| compound | space group | system | theory | largest single-site spin moment (m_max) [μB] | experimental value |
|---|---|---|---|---|---|
| trigonal Ga5AlSb6 | #156 | neutral Ga vacancy (site 1 of 5), supercell of 36 atoms | LDA | 0.199 | - |
| orthorhombic vanadium(III) oxychloride | #59 | - | r²SCAN | 1.872 | ordered moment = 1.48 μB (orthorhombic, for V, 4 K) |